DFT results

Ag<sub>2</sub>CuSr<sub>3</sub>As<sub>3</sub> [No. 155], (10-10) in-plane biaxial strain of -3% by r2SCAN -> wavenumber of the lowest-lying optical phonon at the Brillouin zone centre (negative if imaginary) 69.83 cm-1
Au<sub>3</sub>AgPd<sub>6</sub>Sb<sub>2</sub> [No. 8] by PET-MAD-S 1.6 (machine-learned potential) -> wavenumber of the lowest-lying optical phonon at the Brillouin zone centre (negative if imaginary) 42.24 cm-1
Al<sub>2</sub>Ru<sub>3</sub>Si [No. 123], constrained to the Co<sub>3</sub>Al<sub>2</sub>Si lattice by SevenNet-0 (machine-learned potential) -> wavenumber of the lowest-lying optical phonon at the Brillouin zone centre (negative if imaginary) 118.4 cm-1
PdNi2InSb [P3m1] by HISS -> wavenumber of the lowest-lying optical phonon at the Brillouin zone centre (negative if imaginary) 93.10 cm-1
SrSnO3 [Imma], +6.75% shear strain between [001] and [100] by PBEsol -> wavenumber of the lowest-lying optical phonon at the Brillouin zone centre (negative if imaginary) 46.13 cm-1, ε<sub>∞</sub> (isotropic average) 4.495, isotropically averaged refractive index n(λ → ∞) 2.120
InB<sub>3</sub>P<sub>2</sub>As<sub>2</sub> [No. 38] by PBEsol -> wavenumber of the lowest-lying optical phonon at the Brillouin zone centre (negative if imaginary) 41.69 cm-1
GaCoFe<sub>2</sub> [No. 216] by r2SCAN -> wavenumber of the lowest-lying optical phonon at the Brillouin zone centre (negative if imaginary) 209.4 cm-1
CuHf2P3 [P-4m2] by r2SCAN -> wavenumber of the lowest-lying optical phonon at the Brillouin zone centre (negative if imaginary) 60.59 cm-1